Within PBE, Al₃GaP₃As [Amm2, no. 38] (remark: doubtful: it includes the strain energy of another functional's geometry) is found to have an alloy formation enthalpy from the Amm2 parent compounds Ga₄P₃As and Al₄P₃As of -2.393 meV per atom.